Computed values

| Formula | Space group | Functional | Remark | Result |
|---|---|---|---|---|
| tetragonal AuFe2Y3 | P4/mmm | DFT-LDA | doubtful: the cell's symmetry or starting geometry may have kept it from a lower structure | electronic density of states near the Fermi level (within about 0.2 eV) 1.119 states/eV per atom; DOS spin polarization near EF -43.75 %; largest single-site spin moment (m_max) 1.911 μ_B |
| orthorhombic AlPtRu | Cmcm | DFT-LDA | - | electronic density of states near the Fermi level (within about 0.2 eV) 0.862 states/eV per atom |